DFT results

wurtzite ZnO, oxygen-site fluorine adjacent to zinc-site copper, net charge 0 e by r2SCAN (remark: such values missed their lab check, which had only other elements) => initial-state Zn 2p binding-energy shift from the perfect crystal (one atom 2.6 Å from the defect's centre) 0.40 eV, initial-state Zn 2p binding-energy shift from the perfect crystal (mean over 2 atoms 2.8 Å from the defect's centre) 0.39 eV, initial-state Zn 2p binding-energy shift from the perfect crystal (mean over 2 atoms 3.2 Å from the defect's centre) -0.03 eV, initial-state Zn 2p binding-energy shift from the perfect crystal (mean over 2 atoms 3.8 Å from the defect's centre) -0.17 eV, initial-state Zn 2p binding-energy shift from the perfect crystal (one atom 3.9 Å from the defect's centre) -0.03 eV, initial-state Zn 2p binding-energy shift from the perfect crystal (one atom 4.0 Å from the defect's centre) -0.03 eV
InGaZnO<sub>4</sub> (indium gallium zinc oxide) (space group P2/m, No. 10), hydrogen interstitial adjacent to oxygen-site nitrogen, row-ordered Ga/Zn, charge state 0, at the O site coordinated by 2 Ga (1.90 Å) and 2 Zn (1.99–2.34 Å) by r2SCAN (remark: such values missed their lab check, which had only other elements) => initial-state Zn 2p binding-energy shift from the perfect crystal (one atom 2.0 Å from the defect's centre) 0.05 eV, initial-state Ga 2p binding-energy shift from the perfect crystal (mean over 2 atoms 2.0 Å from the defect's centre) -0.11 eV, initial-state In 3d binding-energy shift from the perfect crystal (one atom 2.8 Å from the defect's centre) 0.17 eV, initial-state Zn 2p binding-energy shift from the perfect crystal (one atom 3.1 Å from the defect's centre) 0.17 eV, initial-state In 3d binding-energy shift from the perfect crystal (one atom 4.3 Å from the defect's centre) -0.05 eV